Within r2SCAN molecular dynamics, the recoil ejection of CuO from the surface of initially bare Cu(111), then modified (added O: 4.6 per nm²) (kick along the outward normal to the group CuO as a whole with ligands that it shared with its neighbours, which has 9 Cu-Cu and 2 O-Cu bonds to the surface and whose Cu lies 1.10 Å below the highest atom, 0.66 nm² cell at 0 K, one trajectory after a recoil of 7.869 eV) is found to have a largest displacement of any substrate atom when the CuO fragment breaks free of the surface of 0.31 angstrom. An O atom (bonded to 4 Ga; 3.88 Å from the defect) at interstitial H (charge -1; as H on metal; nearest metals Ga at 1.7 Å, Ga at 1.9 Å, In at 3.3 Å, Ga at 3.4 Å and Ga at 3.4 Å) in amorphous In-Ga mixed oxide with a molar In-to-Ga ratio of 1:2 was studied in r2SCAN (remark: not checked against measurements; a learned potential made the glass; usually not the lowest form at this charge; without the cell's charged background, about 0.2 eV higher per unit of positive charge; with the core hole its sign may differ), where its initial-state oxygen 1s core-electron binding energy minus its mean value in the film without defects equals 0.91 eV and its ΔEB(O 1s, initial state) with respect to the same site in the defect-free cell equals -0.01 eV. the reaction Hf(NH2)Cp2Cl* + H* → Hf(NH2)Cp2* + HCl* on Hf/N-terminated HfN(100) was studied in harmonic transition-state theory on RPBE//rev-vdW-DF2 (remark: the path may rise further; the barrier may be far too high, as the path may not begin at the reactant's lowest pose; only an estimate, as no saddle converged; a reactant or product has no intact minimum), where its log10 of the forward rate coefficient in s⁻¹ per surface site at 200 °C, for unit coverages of the reactants equals -16.7, its log10 of the forward rate coefficient in s⁻¹ per surface site at 300 °C, for unit coverages of the reactants equals -11.4 and its log10 of the forward rate coefficient in s⁻¹ per surface site at 400 °C, for unit coverages of the reactants equals -7.6. Within PBEsol, Al substituting for Si at the coincidence interface of tetragonal MoSi2(110) with N-terminated TiN(111) (one solute atom per 0.71 nm², matched at 4:9 surface cells, rotated by 0.1°, TiN strained by 0.9% and 0.6%) (remark: not checked against measurements; an idealized interface, with no sites tried inside the TiN) is found to have a min E_seg vs. substitutional solute in bulk MoSi2 (E_seg < 0: segregation favored) of -0.69 eV. A magnesium dopant on a hafnium site paired with a copper interstitial defect in monoclinic HfO2 (charge +2, spin 1/2, about C1 symmetry, nucleus: O with 2 Hf at 2.12 to 2.17 Å and 1 Mg at 2.15 Å, with the most spin) was studied in HSE06, where its p-orbital spin population in the atom's PAW sphere equals 0.646 electrons. the reaction CH3OH* → CH3O* + H* on Ru(0001) precovered with 1.3 COD per nm² (1.59 nm² cell, cod: 1,5-cyclooctadiene) was studied in harmonic transition-state theory on r2SCAN+rVV10//rev-vdW-DF2 (remark: the same calculation in rev-vdW-DF2 missed its lab check on clean surfaces' barriers), where its log10(k1/s⁻¹), forward step, T = 200 °C equals 8.1, its log10(k1/s⁻¹), forward step, T = 300 °C equals 8.8, its log10(k1/s⁻¹), forward step, T = 400 °C equals 9.4 and its base-10 logarithm of the per-site reverse rate constant in s⁻¹ at 300 °C and unit coverages equals 1.8. Within r2SCAN with a full core hole, the O atom (of those within 4 Å) whose 1s level changes most at an O vacancy (charge 0) in a-InGaZnO (In:Ga:Zn = 1:1:4) (remark: such values missed their lab check; a learned potential made the glass; some sites may ionize in a larger cell; some sites include a lasting rearrangement of the glass) is found to have an O K-edge XAS centroid shift versus the same atom in the defect-free cell, averaged over 3 sites with 1 In, 1 Ga and 2 Zn neighbours of -0.11 eV and a shift of the O K-edge absorption centroid relative to the same atom without the defect, mean over the 5 sites bonded to 4 Zn of -0.16 eV. the fourth transition state in the aqueous cleavage of the Si-N bond of SiF3-NHBH2 (a cluster model of SiBN) by acid hydrolysis with H3O⁺ (3 further explicit waters, etchant at 1 mol/L, associative path; at this point: Si-N breaks and H transfer) was studied in B3LYP-D4/C-PCM, where its Si-N bond distance (bond to the leaving group) equals 2.906 angstrom and its imaginary frequency (absolute value) equals 96 1/cm. An O atom (bonded to 1 In, 1 Ga and 2 Zn; 3.59 Å from the defect) at an O vacancy (charge 0; the missing O was bonded to 2 Ga and 2 Zn; nearest metals Zn at 1.5 Å, Ga at 1.5 Å, Zn at 2.3 Å, Ga at 2.3 Å and Ga at 3.5 Å) in a-InGaZnO (In:Ga:Zn = 1:3:2) was studied in LAK on r2SCAN geometries (remark: such values missed their lab check; a learned potential made the glass), where its C_Q(¹⁷O) equals 3.76 MHz. Within HSE06, Al on Ga's site next to Mn on Ga's site in wurtzite GaN (space group P63mc) (charge -1, spin 5/2, about C1 symmetry, nucleus: Ga with 4 N at 1.91 to 1.96 Å, 3.18 Å from the atom with the most spin) (remark: the isotropic part lacks core polarization) is found to have a principal value of A(⁶⁹Ga) closest to zero of 7.22 MHz, an intermediate-magnitude principal value of the ⁶⁹Ga hyperfine tensor of 7.95 MHz and a largest-magnitude principal value of the ⁶⁹Ga hyperfine tensor of 9.43 MHz. inward migration of F at the IrSi(011) surface with Si termination (axes b < a < c, 1.3 F atoms/nm², from its most stable site up to 2.15 Å deep to that 2.15 to 4.3 Å deep) was studied in r2SCAN+rVV10 on rescaled rev-vdW-DF2 geometries (remark: not checked against measurements; a host atom moved far off its site; a whole plane shifted sideways, so it may depend on the slab's size), where its overall electronic energy barrier (w/o ZPVE) equals 1.07 eV. Within r2SCAN+rVV10, the etch step *Ta + *OH + HF(g) → *Ta-F + H2O(g) (HF turning OH into H2O) on amorphous Ta2O5 with 4.7 OH per nm² (at a site with one Ta that starts bonded to O at 1.90, O at 1.90, O at 1.90, O at 2.04, O at 2.09 and O at 2.10 Å, 1.27 nm² cell) (remark: not checked against measurements; a better way to the gas may need less; one patch of a glass that a learned potential made; the surface is metastable, as it has a lower form) is found to have an E_des of the gaseous product of 1.32 eV. Within binary-encounter-Bethe (BEB) theory on G0W0 levels//ωB97X-D3(BJ), gaseous Zr(NH2)2 (name: diamidozirconium) (remark: not checked against measurements; a ground state's spin is unsure; spin-contaminated) is found to have a total electron ionization cross section at 8 eV of 1.15 Å², a total electron ionization cross section at 10 eV of 2.20 Å², a total electron ionization cross section at 12 eV of 3.46 Å², a total electron ionization cross section at 15 eV of 5.22 Å², a total electron ionization cross section at 20 eV of 7.70 Å² and a total electron ionization cross section at 30 eV of 10.5 Å². Within transition-state theory with Eckart tunneling on PW6B95-D3(BJ)//ωB97X-D3(BJ), the gas-phase oxidative addition Rh(C2H4)Cp + HF → RhH(C2H4)CpF (remark: the same calculation in ωB97M-V missed its lab check on rates; may be far slower at low pressure) is found to have a log10 k_HPL at 100 °C (k in cm³/molecule/s) of -16.6, a log10 k_HPL at 200 °C (k in cm³/molecule/s) of -15.9, a log10 k_HPL at 300 °C (k in cm³/molecule/s) of -15.4 and a log10 k_HPL at 400 °C (k in cm³/molecule/s) of -15.0. Within HSE06, interstitial O in a stack of monoclinic HfO2(010) sandwiched between Mo(110) electrodes (monoclinic HfO2 side of interface 1, 3.5 Å from the outer electrode plane, sheet density 9.4×10¹³ cm⁻²) (remark: one site in one model; the defect moves or rebonds away from this site) is found to have a Bader charge transfer from defect to electrode, in electrons gained by the electrode of -0.99, a minimum bond length at the O atom (O–Hf bond) of 2.030 angstrom and a Bader partial charge of O of -1.36 e. Within rev-vdW-DF2, the band of the symmetric C-H stretch of CH3 bonded to O (2 modes per cell) at the reacting site after the step O-H* + SiPh(OMe)3 → O-SiPh(OMe)2* + MeOH on hydroxylated α-Al2O3(0001), with 15.3 bridging OH per nm² (1.4 nm² cell) (remark: the product may have lower forms) is found to have a d_avg of the bonds involved in the stretching mode of 1.104 angstrom. One impact of a neutral 50 eV Ar atom on H-terminated Si(100)-(2×1) (one H per dimer atom) (normal incidence aimed 0.35 Å from H and 0.28 Å from Si, the first 1.4 Å above the top and the second at the top, slab at 0 K) was studied in PBEsol on r2SCAN geometries (remark: not checked against measurements; not converged with the k-mesh; one trajectory, not a mean), where its permanent energy change of the relaxed substrate and any sputtered or scattered species at rest, referenced to the unbombarded substrate and free projectile equals 8.52 eV. Within r2SCAN on r2SCAN+rVV10 geometries, a C atom (in C2H5O; bonded to 3 H and C) of reacted EtOH (split into C2H5O (on Zr) and H (on O)) on bare m-ZrO2(001) surface (adsorption density 0.93 nm⁻²) (remark: the surface is metastable, as it has a lower form; other products may be lower) is found to have an initial-state Bader charge of C (no core hole) of 0.00 e, a final-state Bader charge of C, including the core-hole charge of -1.12 e and an adsorbate's uptake of Bader electrons in response to core ionisation (overstates the charge transfer) of 0.13. Within r2SCAN ΔSCF on HSE06 geometries, a Ga atom (bonded to 2 O at 1.83 to 2.06 Å and 2 N at 1.90 Å; 2.0 Å from the defect's centre; 0.8 Å into the GaN from the interface at the Ga face (0001) of GaN) at an N vacancy (charge +3; 1.3 Å into the GaN from the interface at the Ga face (0001) of GaN) in a stack of SiO2 on the polar faces of GaN (remark: atoms' shifts narrowly missed their lab check; one small model of the interface; includes a wider rearrangement of the stack; atoms move off their sites; not converged with the cell's size) is found to have a Ga 2p BE shift (reference: mean line position inside defect-free GaN) of 1.89 eV. Within DLPNO-CCSD(T)/CBS//B3LYP-D4 plus ωB97M-V/SMD solvation, the Si-H bond of SiF3-H cleaved by HF with H3O⁺ in water (explicit solvation by 3 extra waters, 1 molar etchant in preassociated form, associative channel) (remark: this method missed its lab check) is found to have an activation free energy at 25 °C (largest rise from the reactants or any earlier minimum) of 81.9 kJ mol⁻¹ and a log10 of the per-bond transition state theory rate in s⁻¹ at 25 °C with 1 M preformed etchant complex of -1.6. the aqueous conversion of [Hf(C6H4O2)(H2O)6]²⁺ (dodecahedral, singlet, ligand bound by 2 phenolic O) to [Hf(C6H5O2)(OH)(H2O)5]²⁺ (dodecahedral, singlet, ligand bound by 1 phenolic O and 1 phenolic OH, protonated at coordinated phenolic O) (balanced by liquid water; ligand, in any protonation state: catecholate) was studied in r2SCAN-D4/SMD//B3LYP-D4 with no outer waters (remark: not checked against measurements), where its standard Gibbs free energy change at 25 °C equals 13.7 kJ mol⁻¹. An aluminum dopant on a tin site paired with a fluorine dopant on an oxygen site in tetragonal rutile SnO2 (charge +1, spin 1/2, about Cs symmetry, nucleus: O with 1 Al at 1.93 Å and 2 Sn at 2.09 to 2.11 Å, 2.66 Å from the atom with the most spin, mean of 2 alike) was studied in PBEsol on HSE06 geometries, where its a_iso(¹⁷O) equals -4.21 MHz, its electron–nuclear dipolar coupling constant T for ¹⁷O (A∥ = A_iso + 2T) equals -13.2 MHz, its eQV_zz/h at the ¹⁷O nucleus equals 4.78 MHz and its integrated spin magnetization in the atom's Voronoi volume equals 0.086 electrons. Within HSE06 on r2SCAN geometries, an O atom (neighbours Ga at 1.95 Å (which has 4 O), Zn at 2.07 Å (3 O), Zn at 2.09 Å (5 O), In at 2.11 Å (4 O); 2.42 Å from the defect) at an O vacancy (charge 0; the missing O was bonded to 1 In, 1 Ga and 1 Zn; nearest metals Ga at 1.6 Å, Zn at 1.8 Å, In at 2.5 Å, Zn at 3.2 Å and Ga at 3.3 Å) in a-InGaZnO (In:Ga:Zn = 1:2:1) (remark: such values missed their lab check; a learned potential made the glass) is found to have a C_Q(¹⁷O) of 1.89 MHz and an EFG tensor asymmetry of 0.35. An O atom (bonded to 3 In at 2.04 to 2.10 Å) in amorphous In-Ga oxide (In:Ga = 1:1) (defect-free, quenched sample 6) was studied in r2SCAN with semicore states (remark: such values missed their lab check; a learned potential made the glass), where its C_Q(¹⁷O) equals 5.07 MHz.